Calculated properties

r2SCAN+rVV10 gives CdAs2 (cadmium diarsenide) (Pna21) a gravimetric O2 uptake in the first step of 12.2 %.
r2SCAN+rVV10 predicts that HgPtSe3 (P-31c) has a gravimetric O2 uptake in the first step of 3.6 %.
r2SCAN+rVV10 predicts that ordered Hg0.5Cd0.5Se (P3221) has a gravimetric O2 uptake in the first step of 10.2 %.
r2SCAN predicts that Cs3(N3)Se (P-421m) has a gravimetric O2 uptake in the first step of 9.2 %.
r2SCAN gives CsCuSe3 (C2/c) a gravimetric O2 uptake in the first step of 1.4 %.
r2SCAN+rVV10 gives RbInTe3 (P21/c) a gravimetric O2 uptake in the first step of 4.1 %.
r2SCAN gives Na2GeP2 (Ibam) a gravimetric O2 uptake in the first step of 5.9 %.
r2SCAN predicts that ThCu2P2 (P-3m1) has a gravimetric O2 uptake in the first step of 3.8 %.
r2SCAN+rVV10 predicts that CdCN2 (cadmium cyanamide) (R3) has a gravimetric O2 uptake in the first step of 31.5 %.
r2SCAN predicts that α-tungsten diphosphide has a gravimetric O2 uptake in the first step of 21.7 %.
r2SCAN gives LiInS2 (lithium thioindate) (Pm) a gravimetric O2 uptake in the first step of 13.8 %.
r2SCAN+rVV10 predicts that Se2S10 (Pnnm) has a gravimetric O2 uptake in the first step of 66.9 %.
r2SCAN+rVV10 predicts that AgAuSe (Cmcm) has a gravimetric O2 uptake in the first step of 4.2 %.
r2SCAN gives ErPd2Pb (Fm-3m) a gravimetric O2 uptake in the first step of 1.7 %.
r2SCAN gives Ho2NiPt7 (Pm) a gravimetric O2 uptake in the first step of 0.5 %.
r2SCAN gives monoclinic dicopper tin trisulfide a gravimetric O2 uptake in the first step of 1.6 %.